Calculated properties

DFT (PBEsol) predicts that substitutional vanadium on the gallium site in hexagonal InGaO3 [P63/mmc] (1 of 6 replaced) (remark: doubtful: the moment doesn't fit the electron count, so bands are partly filled on this k-mesh) has a total magnetization of the cell of 1.873 Bohr magnetons and a largest single-site spin moment (m_max) of 1.306 Bohr magnetons.

vdW-DF-cx predicts that the Cr_Mo defect (next to 6 Se) in Mo3 Nb1 Se4 Te4 [P3m1] (1 of 9 replaced) (remark: doubtful: a missing or small moment may come from starting with too little spin, or none) has a total magnetization of the cell of 0.051 Bohr magnetons.

PBEsol+U gives the F_O defect (site 4 of 5) in Li2 Mo2 O10 U1 [P-1] (F doping level: 5%) a total magnetization of the cell of 1 Bohr magnetons and a largest single-site spin moment (m_max) of 0.699 Bohr magnetons.

HSE06 hybrid DFT predicts that V substituting for Nb in Rb2NbCl6 [Fm-3m] (1 in 4) has a total magnetization of the cell of 4 Bohr magnetons and a largest single-site spin moment (m_max) of 1.886 Bohr magnetons.